First-principles data

* RbTaO3 (Pm-3m): MACE-MPA-0 (machine-learned potential) E_form -2.71 eV/atom